monoclinic Pt10TaHf (C2/m, #12), -1% biaxial strain in the (001) plane / r2SCAN / mean density of states in a window of roughly ±0.4 eV centred on EF 0.700 states/eV per atom / direction-averaged in-plane stress σip (positive for tension) -3.039 GPa
monoclinic Ga3AlLa2Ca2Si4 (Cm, #8) / HSE06 / mean density of states in a window of roughly ±0.4 eV centred on EF 0.332 states/eV per atom / ΔE_mix vs. P-3m1 CaLaAl2Si2 and P-3m1 CaLaGa2Si2 1.630 meV per atom
Ga6N2P3As (P3m1), +2% biaxial strain in the (0001) plane / LDA / mean density of states in a window of roughly ±0.4 eV centred on EF 0.062 states/eV per atom / energy difference ΔE with respect to the unstrained lattice 8.696 meV per atom / direction-averaged in-plane stress σip (positive for tension) 3.953 GPa
GePbSi2C3Sn (Cm) / PBEsol / mean density of states in a window of roughly ±0.4 eV centred on EF 0.117 states/eV per atom / highest Γ-point phonon frequency of the simulation cell 731.9 1/cm / ΔE_mix vs. Cm GeSi3C3Sn and Cm GePb3C3Sn 54.47 meV per atom
tetragonal PdNiMo2Ti8 (I4/mmm, #139) / LDA / mean density of states in a window of roughly ±0.4 eV centred on EF 1.348 states/eV per atom
tetragonal ZnRuNb2 (P4/mmm, #123) / HSE06 / mean density of states in a window of roughly ±0.4 eV centred on EF 0.565 states/eV per atom / highest Γ-point phonon frequency of the simulation cell 233.0 1/cm
orthorhombic Zn3Ag3Pd2CoSc3 (Imm2, #44) / r2SCAN / mean density of states in a window of roughly ±0.4 eV centred on EF 0.501 states/eV per atom / DOS spin polarization near EF 0.77 % / highest Γ-point phonon frequency of the simulation cell 243.6 1/cm / maximum spin magnetic moment on a single atom 1.672 μB / ΔE_mix vs. F-43m ScPdAgZn and F-43m ScCoAgZn -2.879 meV per atom
monoclinic PtNiNb (C2/c, #15) / optB88-vdW / mean density of states in a window of roughly ±0.4 eV centred on EF 0.683 states/eV per atom
monoclinic TlAgO2 (C2/m, #12) / r2SCAN / mean density of states in a window of roughly ±0.4 eV centred on EF 0.245 states/eV per atom
monoclinic Y2PTe (C2/m, #12) / PBEsol / mean density of states in a window of roughly ±0.4 eV centred on EF 0.347 states/eV per atom
tetragonal Cu2Ni4FeMnN2 (I4/mmm, #139) / r2SCAN (remark: not the ground state) / mean density of states in a window of roughly ±0.4 eV centred on EF 0.648 states/eV per atom / DOS spin polarization near EF -31.08 % / highest Γ-point phonon frequency of the simulation cell 631.1 1/cm / maximum spin magnetic moment on a single atom 3.301 μB / ΔE_mix vs. P4/mmm MnNi2CuN and P4/mmm FeNi2CuN -3.068 meV per atom
monoclinic SnZrSe2Te2 (Pm, #6) / rVV10 / mean density of states in a window of roughly ±0.4 eV centred on EF 0.453 states/eV per atom / highest Γ-point phonon frequency of the simulation cell 219.2 1/cm